We ran r²SCAN+rVV10 on VTe2 (P-3m1) (remark: doubtful) and found that its density of states within about 0.2 eV of the Fermi level is 0.580 states/eV per atom and its spin polarisation near the Fermi level is 72.62 %. When 3C-SiC (F-43m) is calculated with r²SCAN+D4, the computed smallest direct gap is 5.072 eV. Measurements on it find a smallest direct gap of 6.0 eV (cubic, 300 K). When Rb4PtPdF12 (R-3m) (at 1.5 GPa) is calculated with PET-MAD-S 1.6+D3(BJ) (machine-learned potential), the volume is 16 Å³/atom. When Ti3Co3GeSi2 (P-62m) (+0.8% biaxial strain in the (0001) plane) is calculated with PBE, the strain normal to the (0001) plane is -0.762 %.